## Sc3In2Se6, (010) film, about 12 Å thick (on the ordered crystal's own axes)
HISS+SOC results
density of electronic states g(E) within roughly 0.2 eV on either side of the Fermi level: 0.173 states/eV per atom

## CrFe2Al [P4/mmm]
rev-vdW-DF2 results
density of electronic states g(E) within roughly 0.2 eV on either side of the Fermi level: 1.157 states/eV per atom
average Fermi velocity: 1.923 10⁵ m/s
maximum site-projected spin moment: 0.000 Bohr magnetons

## AgW7 [Cmmm, #65]
r2SCAN+rVV10+SOC results
density of electronic states g(E) within roughly 0.2 eV on either side of the Fermi level: 0.431 states/eV per atom

## PdLaGe2Si [I4mm, #107], (100) face, 8.9 Å thick
r²SCAN results
density of electronic states g(E) within roughly 0.2 eV on either side of the Fermi level: 0.318 states/eV per atom

## Nb2Ti3C5 [C2/m]
r²SCAN results
density of electronic states g(E) within roughly 0.2 eV on either side of the Fermi level: 0.270 states/eV per atom

## RuLa3Te [C2/m, #12], (010) face, 8.6 Å thick
r²SCAN results
density of electronic states g(E) within roughly 0.2 eV on either side of the Fermi level: 0.632 states/eV per atom

## Al4Ni2NbTa [Cm, #8]
HSE06 results
density of electronic states g(E) within roughly 0.2 eV on either side of the Fermi level: 0.555 states/eV per atom

## Ni3Nb, (0001)-cut slab, ca. 13 Å thick, outermost niobium exchanged for vanadium
r²SCAN results
density of electronic states g(E) within roughly 0.2 eV on either side of the Fermi level: 0.595 states/eV per atom
degree of spin polarisation around EF: 37.93 %
maximum site-projected spin moment: 1.676 Bohr magnetons

## IrTi, (010)-cut slab, ~8 Å slab cut parallel to {110} of the tetragonal parent structure, with Pt occupying the outermost Ir sites
rev-vdW-DF2 results
density of electronic states g(E) within roughly 0.2 eV on either side of the Fermi level: 1.320 states/eV per atom

## MoTiHf2Si2 [P2_1/m, #11], (010) face, 10.5 Å thick
r²SCAN results
density of electronic states g(E) within roughly 0.2 eV on either side of the Fermi level: 0.734 states/eV per atom

## AlInPd4La2 [P-3m1, #164], (10-10) face, 11.7 Å thick
MS1 results
remark: doubtful
density of electronic states g(E) within roughly 0.2 eV on either side of the Fermi level: 0.563 states/eV per atom

## Al2Pt4LaMg [R-3m, #166], (11-20) face, 10.7 Å thick
r2SCAN+rVV10 results
density of electronic states g(E) within roughly 0.2 eV on either side of the Fermi level: 0.390 states/eV per atom